Simulation summary

HSE06 on r2SCAN geometries gives an O atom (bonded to 2 In and 2 Zn; 3.74 Å from the defect) at interstitial H (charge +1; as a hydroxyl; nearest metals Zn at 2.5 Å, In at 2.6 Å, Zn at 2.6 Å, Zn at 2.6 Å and In at 3.0 Å) in amorphous In-Zn oxide (In:Zn = 1:2) (remark: such values missed their lab check; a learned potential made the glass; includes a lasting rearrangement of the glass) a ¹⁷O QCC (C_Q) of -3.00 MHz.

LAK on r2SCAN geometries gives an O atom (bonded to 1 In and 2 Ga; to 1 In and 3 Ga without the defect; 3.50 Å from the defect) at interstitial H (charge -1; as a hydroxyl; nearest metals Ga at 2.4 Å, Ga at 2.6 Å, Ga at 2.7 Å, Ga at 2.7 Å and Ga at 2.8 Å) in amorphous indium gallium oxide with an atomic In:Ga ratio of 1:5 (remark: such values missed their lab check; a learned potential made the glass; metals trap two of the electrons, and in HSE06 such forms are almost never as stable as charge +1) a ¹⁷O QCC (C_Q) of 5.45 MHz.

HSE06 on r2SCAN geometries predicts that an O atom (bonded to 2 In and 2 Ga; to 2 In and 1 Ga without the defect; 3.44 Å from the defect) at an O vacancy with one H 3.3 Å away (charge -1; as H on metal; the missing O was bonded to 1 In and 2 Ga; the metals nearest to the vacant site are In at 1.5 Å, Ga at 1.7 Å, Ga at 2.7 Å, Ga at 3.5 Å and In at 3.7 Å) in amorphous indium gallium oxide with an atomic In:Ga ratio of 1:1 (remark: such values missed their lab check; a learned potential made the glass; metals trap two of the electrons, and in HSE06 such forms are almost never as stable as charge +1) has a ¹⁷O QCC (C_Q) of -2.45 MHz.

LAK on r2SCAN geometries gives an O atom (bonded to 1 In and 2 Ga; 3.38 Å from the defect) at an O vacancy (charge +2; the missing O was bonded to 3 In and 1 Ga; nearest metals In at 2.4 Å, Ga at 2.5 Å, In at 2.5 Å, In at 2.6 Å and Ga at 3.3 Å) in amorphous In-Ga oxide (In:Ga = 2:1) (remark: such values missed their lab check; a learned potential made the glass; includes a lasting rearrangement of the glass) a ¹⁷O QCC (C_Q) of 5.66 MHz.

r2SCAN gives an O atom (bonded to 1 In and 2 Ga; 3.61 Å from the defect) at an O vacancy holding one H (charge -1; as H on metal; the missing O was bonded to 2 In and 2 Ga; nearest metals Ga at 1.8 Å, In at 2.4 Å, Ga at 2.5 Å, In at 3.1 Å and In at 3.3 Å) in In-Ga-Zn oxide (amorphous, 2:3:1 metal atomic ratio) (remark: such values missed their lab check; a learned potential made the glass; it may ionize in a larger cell; metals trap two of the electrons, and in HSE06 such forms are almost never as stable as charge +1) a ¹⁷O QCC (C_Q) of 5.47 MHz and a η (EFG) of 0.61.

LAK on r2SCAN geometries gives an O atom (bonded to 4 Zn; 3.17 Å from the defect) at an O vacancy (charge 0; the missing O was bonded to 1 Ga and 3 Zn; nearest metals Ga at 1.4 Å, Zn at 1.7 Å, Zn at 2.0 Å, Zn at 2.3 Å and Zn at 3.4 Å) in amorphous gallium zinc oxide with an atomic Ga:Zn ratio of 1:5 (remark: such values missed their lab check; a learned potential made the glass) a ¹⁷O QCC (C_Q) of 2.40 MHz.

HSE06 on r2SCAN geometries gives an O atom (bonded to 4 In; 2.53 Å from the defect) at an O vacancy (charge +2; the missing O was bonded to 4 In; nearest metals In at 2.4 Å, In at 2.4 Å, In at 2.6 Å, In at 2.7 Å and Ga at 3.3 Å) in In-Ga-Zn oxide (amorphous, 3:2:1 metal atomic ratio) (remark: such values missed their lab check; a learned potential made the glass; includes a lasting rearrangement of the glass) a ¹⁷O QCC (C_Q) of 5.09 MHz.

LAK on r2SCAN geometries predicts that an O atom (bonded to 2 In and 1 Ga at 1.91 to 2.10 Å) in amorphous indium gallium oxide with an atomic In:Ga ratio of 3:1 (defect-free, melt-quenched sample 5) (remark: such values missed their lab check; a learned potential made the glass) has a ¹⁷O QCC (C_Q) of 4.24 MHz.

LAK on r2SCAN geometries gives an O atom (bonded to 1 Ga and 3 Zn; 3.56 Å from the defect) at an O vacancy holding one H (charge +1; as H on metal; the missing O was bonded to 1 Ga and 3 Zn; nearest metals Ga at 1.9 Å, Zn at 2.0 Å, Zn at 2.5 Å, Zn at 2.6 Å and Zn at 3.5 Å) in amorphous gallium zinc oxide with an atomic Ga:Zn ratio of 1:2 (remark: such values missed their lab check; a learned potential made the glass; the sign means little, as η is near 1) a ¹⁷O QCC (C_Q) of 2.37 MHz.

LAK on r2SCAN geometries predicts that an O atom (bonded to 2 Ga and 1 Zn at 1.82 to 2.03 Å) in amorphous gallium zinc oxide with an atomic Ga:Zn ratio of 5:1 (defect-free, melt-quenched sample 4) (remark: such values missed their lab check; a learned potential made the glass) has a ¹⁷O QCC (C_Q) of 3.96 MHz.

LAK on r2SCAN geometries predicts that an O atom (bonded to 1 In and 3 Zn; 2.64 Å from the defect) at an O vacancy with one H 2.6 Å away (charge +1; as H on metal; the missing O was bonded to 1 In and 3 Zn; the metals nearest to the vacant site are Zn at 2.4 Å, Zn at 2.6 Å, Zn at 2.7 Å, In at 2.9 Å and Zn at 3.1 Å) in amorphous indium zinc oxide with an atomic In:Zn ratio of 1:5 (remark: such values missed their lab check; a learned potential made the glass; includes a lasting rearrangement of the glass) has a ¹⁷O QCC (C_Q) of -1.95 MHz.

HSE06 on r2SCAN geometries gives an O atom (bonded to 2 In and 1 Zn; 3.80 Å from the defect) at interstitial H (charge +1; as a hydroxyl; nearest metals In at 2.5 Å, Zn at 2.6 Å, In at 2.6 Å, Zn at 2.7 Å and Zn at 2.8 Å) in In-Ga-Zn oxide (amorphous, 2:1:3 metal atomic ratio) (remark: such values missed their lab check; a learned potential made the glass) a ¹⁷O QCC (C_Q) of 6.00 MHz.